DFT results

Within DD-PBE0 on HSE06 geometries, Cr(In) in c-indium sesquioxide (charge +2, spin 1/2, on the In site with 6 O at a mean 2.19 Å, about C2 symmetry, nucleus: In with 6 O at 2.10 to 2.47 Å, 3.46 Å from the atom with the most spin, mean of 2 alike) is found to have a quadrupole coupling eQVzz/h of ¹¹⁵In of -107 MHz and a net spin on the atom (in its Voronoi cell) of 0.002 electrons.